At the PBEsol+DMFT at 600 K level, V3O4 in I41md (double counting: following, kelvin: 600) shows a magnetic-ion contribution to the states at the poorer edge of the DMFT gap (0 if there is no gap or a wide band sets it) of 0.00 %.